{"formula": "BrCl", "sg": "C2/m", "xc": "HSE06", "calculated Eg [eV]": 1.4}
{"formula": "LiMnP", "sg": "P4/nmm, tetragonal", "xc": "r²SCAN+rVV10", "cell volume per atom [Å³/atom]": 16}